PET-OMAD-S+D3(BJ) (machine-learned potential) predicts that K4ZnSb2 (space group R-3m) (biaxial ε∥ = +1%, (10-10) plane) has an elastic strain energy of 0.645 meV atom⁻¹ and a direction-averaged in-plane stress σip (positive for tension) of 0.280 GPa.

SevenNet-l3i5 (machine-learned potential) predicts that Y2Si2Se7 (space group C2/m) has a Hill shear modulus of 15.92 GPa, a Hill-averaged Young's modulus of 42.03 GPa, a Poisson's ratio (Voigt–Reuss–Hill average) of 0.320, a longitudinal wave speed cL in a polycrystal of 3.846 km s⁻¹, a speed of sound (shear waves, polycrystal) of 1.979 km s⁻¹ and a ΘD (elastic) of 214.2 K.

hybrid DFT (HSE06) predicts that LiMgSeCl (space group R3m) has a calculated bandgap of 4.1 eV.

hybrid DFT (HSE06) predicts that Fe2Si (space group P-3m1) (+1.5% shear strain between [0001] and [11-20]) has a calculated bandgap of 0.0 eV.